According to PET-OMat-S (machine-learned potential), Li$_{\mathrm{Cu}}$ (site 3 of 3) in TiCu$_{3}$Zn$_{4}$ (P4/mmm) (1 of 12 replaced) has a substitution energy of -0.52 eV.

At the WC level, Si$_{\mathrm{Sb}}$ (next to 3 Al, 1 In and 2 Sb) in In$_{2}$AlSb$_{3}$ (P1) (1 of 18 replaced) (remark: doubtful: it includes the strain energy of another functional's geometry) shows a substitution energy of 0.63 eV.

At the r2SCAN level, Ge substituting for In (site 2 of 2) in In4Ga2P3Sb3 (P1) (1 in 8) (remark: doubtful) shows a substitution energy of 1.28 eV.

At the optB88-vdW level, Bi substituting for Te in 1T-SiTe2 (P-3m1) (1 in 36) (remark: doubtful: it includes the strain energy of another functional's geometry) shows a substitution energy of 0.54 eV.